DFT results

Te2O3F2 [Pmn2_1] by r2SCAN, of the electrons alone, at long wavelengths => birefringence 0.032, refractive index 1.795
Ra2ZnF6 [Fm-3m] by HSE06, of the electrons alone, at long wavelengths => birefringence 0.000, refractive index 1.560
SD-Li2PO2N by r2SCAN, of the electrons alone, at long wavelengths => birefringence 0.119, refractive index 1.692
TlSbO2 [C2/c] by r2SCAN, of the electrons alone, at long wavelengths => birefringence 0.186, refractive index 2.310
Tl2CdSe2 [I-42d] by r2SCAN, of the electrons alone, at long wavelengths => birefringence 0.063, refractive index 3.225
LaGaN2 [I-42d] by r2SCAN, of the electrons alone, at long wavelengths => birefringence 0.269, refractive index 2.735
Ba4OBr3Cl3 [P6_3mc] by r2SCAN, of the electrons alone, at long wavelengths => birefringence 0.004, refractive index 1.782
AuGaO3 [Pmma] by r2SCAN, of the electrons alone => birefringence 0.729, refractive index 2.362
SrThN2 [P63/mmc] by r2SCAN, of the electrons alone, at long wavelengths => birefringence 0.152, refractive index 2.623
PbSn2Br6 [C2/m] by r2SCAN, of the electrons alone => birefringence 0.251, refractive index 2.328
Cs3Sc2Cl9 [R-3c] by r2SCAN, of the electrons alone, at long wavelengths => birefringence 0.002, refractive index 1.716
NaAl2Se3I [Cm] by r2SCAN, of the electrons alone, at long wavelengths => birefringence 0.144, refractive index 2.035
KCuSe [P63/mmc] by r2SCAN, of the electrons alone, at long wavelengths => birefringence 0.851, refractive index 2.539
LiSCN [Cmcm] by r2SCAN, of the electrons alone, at long wavelengths => birefringence 0.325, refractive index 1.680
LiBeF3 [Ama2] by r2SCAN, of the electrons alone, at long wavelengths => birefringence 0.015, refractive index 1.273; vs experiment: LiBeF3 (phase not stated): refractive index 1.35
Na2TiO3 [C2/c] by HSE06, of the electrons alone, at long wavelengths => birefringence 0.269, refractive index 1.913